First-principles data

crystal	symmetry	method	energy of mixing from LiLuTe2 and AgLuTe2 in the P-3m1 structure [meV/atom]
LiAg3Lu4Te8	P-3m1	DFT (PBEsol)	2.112